Au2AsP2(010) surface [C2/m]; r2SCAN (remark: on (010), with the saddle 0.15 eV below the gas); activation barrier Ea for dissociative adsorption of NH3(g) calculated with the r2SCAN functional: 0.00 eV
BeCd2O3 [Cmc21]; HSE06; mean atomic volume: 12.1 A^3/atom
2H β-GaSe; a fit to the RPA's screening (on r2SCAN's bands); inverse screening radius: 1.21 Å⁻¹
Zr2ScSb [P42/mmc]; r2SCAN+rVV10 (remark: the magnetic order is undecided); net spin moment: 0.01 μB/atom